First-principles data

YScAl2N4 (space group P2/m) / DFT-LDA / volume per atom 10.3 Å³/atom
ordered Na0.5Li0.5MgPdH3 (space group P-3m1) / DFT (PBE) / DOS within ~0.4 eV of E_F 0.128 states/eV per atom
GeSi4C7 (space group P-6), under +0.75% shear between [11-20] and [1-100] / GFN1-xTB (tight binding) / calculated lowest direct band-gap energy E_dir 0.681 eV
Ti3Co3GeSi2 (space group P-62m) / DFT (PBEsol) / lowest zone-center optical phonon frequency (negative if imaginary) 83.70 1/cm
NbPtAl2 (space group I-4m2) / MACE-MPA-0 (machine-learned potential) / elastic stiffness c44 61.64 GPa / ν_VRH 0.361
ordered PbZr0.5Ti0.5O3 (space group P4/mmm), at 3 gigapascals / SevenNet-l3i5 (machine-learned potential) / volume per atom 13.5 Å³/atom
Co3V4Sn4 (space group P3m1) / SevenNet-0 (machine-learned potential) / formation energy -0.02 eV/atom
LaCo3B4O12 (space group R32), (0001) biaxial strain, ε = +1% / DFT (PBEsol) / a 9.437 Å / c-axis length 7.238 Å / theoretical density 4.917 g/cm³ / nearest-neighbor distance averaged over all atoms 1.506 Å / minimum first-shell coordination distance d_min of B 1.365 Å / first-shell B bond distance (max.) 1.411 Å
Ga5AlP3As3 (space group Pm), +1.2% biaxial strain in the (010) plane / DFT (PBE) / a 5.681 Å / lattice parameter b 3.956 Å / c-axis length 12.08 Å / theoretical density 4.242 g/cm³ / nearest-neighbor distance averaged over all atoms 2.425 Å / minimum first-shell coordination distance d_min of As 2.470 Å
rock-salt HfN (space group Fm-3m) / DFT (PBE) (remark: without LO-TO splitting) / highest-frequency Γ mode without LO–TO splitting 490 1/cm
alpha-quartz GeO2 (space group P3221) / AM05 (remark: doubtful: it includes the strain energy of another functional's geometry) / formation energy -1.60 eV/atom; vs measured: formation enthalpy -551 kJ/mol (hexagonal, 298 K)
PtNi3GeSi3 (space group Pm), +2% [100] uniaxial strain / r2SCAN meta-GGA / DOS within ~0.2 eV of E_F 0.285 states/eV per atom / E(ε) − E(0) 3.041 meV per atom / axial stress under uniaxial loading (tensile positive) 3.731 GPa
ordered AlSb0.25As0.75 (space group P-43m) / PBE0 / calculated lowest direct band-gap energy E_dir 2.097 eV
Sb2Te3, sheet, +1.5% biaxial strain in its plane / CHGNet 0.3.0 (machine-learned potential) (remark: without LO-TO splitting) / highest-frequency Γ mode without LO–TO splitting 111 1/cm
SbInSeTe2 (space group R3m) / DFT-LDA / formation energy -0.26 eV/atom
HfSnSe4 (space group Imma), fixed HfSnS4 cell / r2SCAN meta-GGA / calculated energy band gap 0.00 eV
Sb2SSeI2 (space group P21/m), under uniaxial strain of -2.4% in the [001] direction, other dimensions fixed / PET-MAD-S 1.6+D3(BJ) (machine-learned potential) / E(ε) − E(0) 1.654 meV per atom / axial stress under uniaxial loading (tensile positive) -0.745 GPa
WMo2Si6 (space group C222), (010) biaxial strain, ε = +3% / DFT (PBEsol) / E(ε) − E(0) 36.12 meV per atom / mean in-plane stress σ_∥ (positive = tensile) 14.04 GPa
ZrS2, sheet / DFT (PBEsol) / calculated energy band gap 1.03 eV
Ag2PbGeO4 (space group P-3m1) / DFT-LDA / volume per atom 14.6 Å³/atom
K2NiF4-type Sr2SnO4 (space group I4/mmm) / DFT (PBEsol) / conduction-band effective mass 0.35 m0
CdZnSi2O6 (space group R3), +3% uniaxial strain along [1-100] / PET-OMAD-S (machine-learned potential) / volume per atom 9.9 Å³/atom
Pt3LiPd (space group P2/m) / DFT (PBEsol) / a 4.674 Å / lattice parameter b 2.718 Å / c-axis length 11.37 Å / theoretical density 16.25 g/cm³ / nearest-neighbor distance averaged over all atoms 2.676 Å / conventional unit-cell parameter β 98.45 deg
MgSiP2 (space group R-3m) / DFT (PBEsol) / total DOS at the Fermi energy 0.389 states/eV per atom / Fermi velocity averaged over the Fermi surface 8.231 10⁵ m/s / total energy with respect to the Pna21 structure 143.0 meV per atom